Calculations on tetragonal GaCu8 [I4/mmm, tetragonal] with SevenNet-l3i5 (machine-learned potential) yield a formation energy of -0.04 eV per atom. With DFT-PBEsol, we obtain for tetragonal ZnPd5As [P4/mmm, tetragonal] a formation energy of -0.41 eV per atom. Calculations on monoclinic Au3CuF8 [C2/m, monoclinic] with HSE06+D3(BJ) yield a formation energy of -0.98 eV per atom. Calculations on triclinic Cu2SrSiSSe3 [P1, triclinic] with MACE-MPA-0 (machine-learned potential) yield a formation energy of -0.77 eV per atom. With DFT-PBEsol, we obtain for orthorhombic GeSi4C5 [Imm2, orthorhombic] a formation energy of -0.14 eV per atom. With DFT-PBEsol, we obtain for hexagonal GaCa3AsO3 [P63/mmc, hexagonal] a formation energy of -1.94 eV per atom. Calculations on Ru4As6BiP [Cm] with DFT-HSE06 yield a formation energy of -0.50 eV per atom. Calculations on tetragonal selenium dioxide [P41212, tetragonal] with DFT-PBEsol yield a formation energy of -0.73 eV per atom. In experiments on SeO2 (P42/mbc), the formation enthalpy is -230.1 kJ/mol (298 K).